Calculations on Pd<sub>4</sub>SeS<sub>7</sub> [R3, no. 146] with DFT-PBE (remark: doubtful: the cell and its end members may not have kept one structure) yield an energy of mixing from PdSe2 and PdS2 in the Pa-3 structure of 7.927 meV/atom.